Calculated properties

oxygen on a monolayer of Pt on Pd(111) at +5% strain / BEEF-vdW (VASP, free layers: 2, k points: 12, layers: 4) / energy of adsorption of oxygen at 1/4 ML surface coverage -1.45 eV / Δφ(θ = 1/4 ML) 0.12 eV
O/Ni(111) system at an applied strain of +5% / the mean of r2SCAN and BEEF-vdW / energy of adsorption of oxygen at 1/4 ML surface coverage -2.58 eV / O adsorption energy (θ = 1/4 → 1/2 ML) -1.84 eV / adsorption energy of oxygen on increasing the coverage from 1/2 to 1 ML -0.49 eV / ΔE_swap of the top two layers with O adsorbed 0.00 eV per atom
O_ads on Pt(111) covered with one monolayer of Rh (strain = -1.3%) / HSE06 (our DFT code, free layers: 2, k points: 16, layers: 4) / energy of adsorption of oxygen at 1/4 ML surface coverage -2.67 eV / Δφ(θ = 1/4 ML) 0.87 eV
O_ads on Cu(111) covered with one monolayer of Co (strain = +3%) / RPA (VASP, k points: 12) / energy of adsorption of oxygen at 1/4 ML surface coverage -2.66 eV